orthorhombic Au3 Bi2 Mg8 (Cmmm) / r2SCAN meta-GGA / interband ε_2 at 0.5 eV 30 / interband ε_2 at 0.75 eV 30 / interband ε_2 at 1 eV 34 / interband ε_2 at 1.25 eV 31 / interband ε_2 at 1.5 eV 21 / interband ε_2 at 2 eV 20
Hf2MoB2 (P4/mbm) / r2SCAN meta-GGA / R at λ = 450 nm 43 % / R at λ = 550 nm 39 % / R at λ = 633 nm 50 % / R at λ = 650 nm 52 %
tetragonal Hf1 Ni9 Si2 (P4/mmm) / r2SCAN meta-GGA / ⟨q_Bader⟩(Hf) 1.58 e / ⟨q_Bader⟩(Ni) -0.27 e / ⟨q_Bader⟩(Si) 0.42 e
monoclinic C5 Ca4 Co2 Ni1 (C2/m) / r2SCAN meta-GGA / elastic constant C11 141 GPa / elastic constant C12 32.7 GPa / elastic constant C13 100 GPa / elastic constant C22 176 GPa / elastic constant C23 41.7 GPa / elastic constant C33 120 GPa
cubic Ag3 F12 Na4 Pb1 (Im-3) / r2SCAN meta-GGA / site-resolved magnetic moment (Ag) 0.56 μB / site-resolved magnetic moment (F) 0.11 μB
monoclinic Cu1 O12 P3 Th2 (C2/c) / r2SCAN meta-GGA / elastic constant C11 171 GPa / elastic constant C12 81.3 GPa / elastic constant C13 57.6 GPa / elastic constant C22 237 GPa / elastic constant C23 99.6 GPa / elastic constant C33 175 GPa
ErI3 (C2/m) / r²SCAN+rVV10 / m_h* (DOS) 2.1 mₑ / effective density of states in the valence band at 300 K 7.7e+19 cm⁻³ / energy separation ΔE to the next valence band 0.00 eV
triclinic C18H8N4Se2Te2 (P-1) / r²SCAN+rVV10 / R at λ = 450 nm 12 % / R at λ = 550 nm 12 % / R at λ = 633 nm 25 % / R at λ = 650 nm 24 %
orthorhombic Al1 Ni2 Sc1 Y1 (Imm2) / r2SCAN meta-GGA / yttrium electric field gradient (V_zz) 4.28 ×10²¹ V/m² / Y quadrupolar asymmetry parameter η_Q 0.12 / scandium electric field gradient (V_zz) -1.64 ×10²¹ V/m² / Sc quadrupolar asymmetry parameter η_Q 0.85 / unsigned quadrupole coupling constant (QCC) of Sc 8.71 MHz / highest-frequency Sc NQR line 1.72 MHz
monoclinic As6 Cs3 Pa2 U1 (C2/m) / r²SCAN+rVV10 / number of electrons in occupied 5p states per Cs atom 5.9 / normalized first moment of the occupied Cs 5p projected density of states about the VBM -8.91 eV / number of electrons in occupied 6d states per Pa atom 2.9 / number of electrons in occupied 5f states per Pa atom 1.6 / normalized first moment of the occupied Pa 5f projected density of states about the VBM -0.60 eV / number of electrons in occupied 6d states per U atom 2.7
orthorhombic In1 N1 Ti3 (Cmcm) / r2SCAN meta-GGA / real relative permittivity (n² − k²) at 633 nm 3.2 / Im(ε) at 633 nm 20
KFeBP2O8(OH) (P21/c) / HSE06 hybrid DFT / calculated band gap 4.19 eV
Ca2Pd3AgSn4 (P-4m2) / r2SCAN meta-GGA / incompressibility 80 GPa
tetragonal La1 Pt2 Si1 Sn1 (P4/nmm) / r2SCAN meta-GGA (remark: metallic, and in good metals electrons carry most of the heat) / K/μ 3.29 / longitudinal acoustic velocity 4.10 km/s / sound velocity v_T (shear mode) 1.91 km/s / average elastic wave velocity v_m 2.15 km/s / Debye temperature (Θ_D) 234 K / κ_L,min 0.59 W/m-K
monoclinic Co1 Mg2 Si2 (C2/m) / r2SCAN meta-GGA / number of electrons in occupied 3d states per Co atom 8.2 / normalized first moment of the occupied Co 3d projected density of states about E_F -1.95 eV / number of electrons in occupied 3p states per Si atom 3.6 / normalized first moment of the occupied Si 3p projected density of states about E_F -3.56 eV
tetragonal In2 Pd9 Te1 (P4/mmm) / HSE06 hybrid DFT / calculated band gap 0.00 eV